First-principles data

Q: What does HSE06 give for AgCNS (Pnnm) (-0.75% biaxial strain in the (001) plane)?
A: The distance from C to its farthest first-shell neighbor is 1.158 Å and the strain perpendicular to the (001) plane is 0.524 %.

Q: What does HSE06+D3(BJ) give for SiS (Cmc21)?
A: The theoretical direct band gap is 0.806 eV.

Q: What does SCAN+rVV10 give for Zn3CoN (P4/mmm) (+1% uniaxial strain along [001])?
A: The net magnetic moment μ is 0.17 μB per atom.

Task: estimate the vdW-DF3-opt2 result for wurtzite BP (P63mc) (-1.6% uniaxial strain along [11-20]).
Answer: strain-induced change in total energy 3.836 meV atom⁻¹ and tension-positive uniaxial stress -6.610 GPa